DFT results

We ran r²SCAN on intermetallic MoAl2 (I4/mmm) and found that its density of states within about 0.2 eV of the Fermi energy is 0.860 states/eV per atom and its mean carrier speed at the Fermi energy is 3.241 10⁵ m/s. When intermetallic Sr3Cd (Fm-3m) is calculated with PBE, the density of states within about 0.2 eV of the Fermi energy is 0.998 states/eV per atom and the mean carrier speed at the Fermi energy is 2.798 10⁵ m/s. When the cobalt palladium silicide CoPdSi2 (P21) is calculated with SCAN, the density of states within about 0.2 eV of the Fermi energy is 0.406 states/eV per atom. We ran BLYP on intermetallic FeCo2Ni (I4/mmm) and found that its density of states within about 0.2 eV of the Fermi energy is 0.977 states/eV per atom, its mean carrier speed at the Fermi energy is 3.110 10⁵ m/s, its spin polarisation of the electronic states near the Fermi level is -68.96 % and its largest atomic spin magnetic moment is 2.568 μB. We ran PBE+D3(BJ) on the cobalt nickel oxide CoNiO4 (R-3m) and found that its density of states within about 0.2 eV of the Fermi energy is 0.402 states/eV per atom, its spin polarisation of the electronic states near the Fermi level is -70.44 % and its largest atomic spin magnetic moment is 0.736 μB. When the tin lead silicide Sn2Pb3Si3 (P3m1) is calculated with PBE (remark: doubtful), the density of states within about 0.2 eV of the Fermi energy is 0.329 states/eV per atom. When B2 RuTi (Pm-3m) is calculated with WC, the density of states within about 0.2 eV of the Fermi energy is 0.254 states/eV per atom and the mean carrier speed at the Fermi energy is 7.331 10⁵ m/s. We ran r²SCAN on SnSi2 (P-3m1) and found that its density of states within about 0.2 eV of the Fermi energy is 0.215 states/eV per atom. When Si2CGe (P-4m2) is calculated with PBE+D3(BJ), the density of states within about 0.2 eV of the Fermi energy is 0.214 states/eV per atom and the mean carrier speed at the Fermi energy is 5.181 10⁵ m/s. We ran PBEsol on the iridium platinum silicide IrPt3Si4 (Pm) ((010) plane strained biaxially by +2.4%) and found that its density of states within about 0.2 eV of the Fermi energy is 0.248 states/eV per atom. When ThCr2Si2-type BaRu2As2 (I4/mmm) (-2.25% biaxial strain in the (001) plane, other dimensions held) is calculated with PBEsol, the density of states within about 0.2 eV of the Fermi energy is 0.407 states/eV per atom. When CaF2-type CoSi2 (under 5 GPa pressure) is calculated with LAK, the density of states within about 0.2 eV of the Fermi energy is 0.318 states/eV per atom and the mean carrier speed at the Fermi energy is 7.864 10⁵ m/s. When AgHgClBr (P3m1) is calculated with PBE, the density of states within about 0.2 eV of the Fermi energy is 0.856 states/eV per atom and the mean carrier speed at the Fermi energy is 1.566 10⁵ m/s. We ran RPBE on the iridium boride Ir2B3 (C2/m) (under uniaxial strain of +1.5% in the [001] direction) and found that its density of states within about 0.2 eV of the Fermi energy is 0.312 states/eV per atom. When the indium oxide In2O (Pn-3m) is calculated with MS2, the density of states within about 0.2 eV of the Fermi energy is 0.516 states/eV per atom. When WSbI (P-6m2) (under 4.5 GPa pressure) is calculated with r²SCAN, the density of states within about 0.2 eV of the Fermi energy is 0.830 states/eV per atom. When intermetallic AgIn (P4/mmm) is calculated with MS2, the density of states within about 0.2 eV of the Fermi energy is 0.335 states/eV per atom and the mean carrier speed at the Fermi energy is 12.19 10⁵ m/s. When Mg2CdZnSe4 (P4/mmm) (-1.5% biaxial strain in the (110) plane) is calculated with r²SCAN (remark: doubtful), the density of states within about 0.2 eV of the Fermi energy is 0.061 states/eV per atom. When Pb4C3Ge (R3m) is calculated with SCAN, the density of states within about 0.2 eV of the Fermi energy is 0.208 states/eV per atom. We ran AM05 on the niobium molybdenum chromium nitride NbMo2CrN4 (P2/m) (+3% biaxial strain in (100), no Poisson relaxation) (remark: doubtful) and found that its density of states within about 0.2 eV of the Fermi energy is 0.579 states/eV per atom. We ran r²SCAN on intermetallic WNb3 (P4/mmm) ((100) plane strained biaxially by -0.8%) and found that its density of states within about 0.2 eV of the Fermi energy is 1.081 states/eV per atom, its E_strain is 1.173 meV/atom and its average in-plane stress (tensile positive) is -1.345 GPa. When intermetallic Mn3Fe3Pb2 (P-6m2) is calculated with LDA, the density of states within about 0.2 eV of the Fermi energy is 0.806 states/eV per atom, the spin polarisation of the electronic states near the Fermi level is 43.19 % and the largest atomic spin magnetic moment is 1.821 μB. We ran PBE on the copper tungsten oxide CuW2O6 (Fm-3m) and found that its density of states within about 0.2 eV of the Fermi energy is 0.171 states/eV per atom. When ordered Hf0.4Ti0.6N (R-3m) ((0001) plane strained biaxially by +1%) is calculated with PBEsol, the density of states within about 0.2 eV of the Fermi energy is 0.404 states/eV per atom.